Comparing methods with experiment: density

### Nb2AlC MAX phase (P63/mmc)
| source | value | notes |
|---|---|---|
| r²SCAN+rVV10 | 6.45 g/cm³ | calculated |
| PBE | 6.371 g/cm³ | calculated |
| r2SCAN | 6.41 g/cm³ | calculated |
| experiment | 6.5 g/cm³ | - |
| experiment | 6.34 g/cm³ | polycrystal |
| experiment | 6.44 g/cm³ | ceramic |

### RuSe2 (Pa-3)
| source | value | notes |
|---|---|---|
| PBEsol | 8.296 g/cm³ | calculated |
| r²SCAN+D3(BJ) | 8.195 g/cm³ | calculated |
| PBE | 7.97 g/cm³ | calculated |
| experiment | 8.25 g/cm³ | pyrite |

### beta-WB (Cmcm)
| source | value | notes |
|---|---|---|
| PBEsol | 15.75 g/cm³ | calculated |
| r2SCAN | 15.62 g/cm³ | calculated |
| optB86b-vdW | 15.52 g/cm³ | calculated |
| experiment | 16 g/cm³ | β |
| experiment | 15.73 g/cm³ | orthorhombic high-temperature form |
| experiment | 15.72 g/cm³ | β, orthorhombic |

### breyite (CaSiO3) (P-1)
| source | value | notes |
|---|---|---|
| HSE06 | 3.04 g/cm³ | calculated |
| r²SCAN+rVV10 | 3.12 g/cm³ | calculated |
| r2SCAN | 3.08 g/cm³ | calculated |
| experiment | 2.905 g/cm³ | wollastonite, triclinic |

### CaSb4O4(SO4)2(OH)2·2H2O (C2/c)
| source | value | notes |
|---|---|---|
| r²SCAN+rVV10 | 4.14 g/cm³ | calculated |
| experiment | 4 g/cm³ | peretaite, measured specific gravity |
| experiment | 4.06 g/cm³ | peretaite, from X-ray cell |

### Gd2O3 (Ia-3)
| source | value | notes |
|---|---|---|
| HSE06 | 7.64 g/cm³ | calculated |
| PBEsol | 7.816 g/cm³ | calculated |
| PBE | 7.533 g/cm³ | calculated |
| experiment | 7630 kg/m³, or 7.63 g/cm³ | - |

### Tl2PtCl6 (Fm-3m)
| source | value | notes |
|---|---|---|
| HSE06 | 5.397 g/cm³ | calculated |
| r2SCAN | 5.685 g/cm³ | calculated |
| PBE | 5.3 g/cm³ | calculated |
| experiment | 5.76 g/cm³ | 290 K |

### r-BN (R3m)
| source | value | notes |
|---|---|---|
| optB86b-vdW | 2.32 g/cm³ | calculated |
| r²SCAN+D4 | 2.32 g/cm³ | calculated |
| r2SCAN | 2.22 g/cm³ | calculated |
| experiment | 2.25 g/cm³ | rhombohedral |
| experiment | 2.29 g/cm³ | r-BN |

### hexagonal Laves phase WBe2
| source | value | notes |
|---|---|---|
| PBE | 10.65 g/cm³ | calculated |
| PBEsol | 10.87 g/cm³ | calculated |
| r2SCAN | 10.75 g/cm³ | calculated |
| experiment | 10.744 g/cm³ | X-ray density |

### MgCu2-type PuFe2
| source | value | notes |
|---|---|---|
| r2SCAN | 12.19 g/cm³ | calculated |
| experiment | 12.53 g/cm³ | Cu2Mg type, Pu-rich, X-ray |

### orpiment (As2S3) (P21/c)
| source | value | notes |
|---|---|---|
| r2SCAN | 3.18 g/cm³ | calculated |
| r²SCAN+D3(BJ) | 3.475 g/cm³ | calculated |
| optB86b-vdW | 3.57 g/cm³ | calculated |
| experiment | 3.49 g/cm³ | orpiment, from X-ray cell |

### antifluorite Rh2P
| source | value | notes |
|---|---|---|
| PBEsol | 9.54 g/cm³ | calculated |
| PBE | 9.23 g/cm³ | calculated |
| r²SCAN+rVV10 | 9.49 g/cm³ | calculated |
| experiment | 9.367 g/cm³ | x-ray |
| experiment | 9.13 g/cm³ | cubic |

### NaTaO3 (Pnma)
| source | value | notes |
|---|---|---|
| r2SCAN | 6.53 g/cm³ | calculated |
| experiment | 7.119 g/cm³ | perovskite type, X-ray cell volume |
| experiment | 7.127 g/cm³ | single crystal |

### tetragonal CuCr2O4 (I41/amd)
| source | value | notes |
|---|---|---|
| r2SCAN | 5.47 g/cm³ | calculated |
| r²SCAN+U | 5.4 g/cm³ | calculated |
| HSE06 | 5.45 g/cm³ | calculated |
| experiment | 5.4 g/cm³ | tetragonal spinel |

### YbAl2 (Fd-3m)
| source | value | notes |
|---|---|---|
| r2SCAN | 6.29 g/cm³ | calculated |
| experiment | 6.168 g/cm³ | X-ray density |

### β-P4S5
| source | value | notes |
|---|---|---|
| r²SCAN+D3(BJ) | 2.305 g/cm³ | calculated |
| r²SCAN+D4 | 2.26 g/cm³ | calculated |
| r2SCAN | 2.1 g/cm³ | calculated |
| experiment | 2.26 g/cm³ | β, single crystal, X-ray density, X-ray diffraction |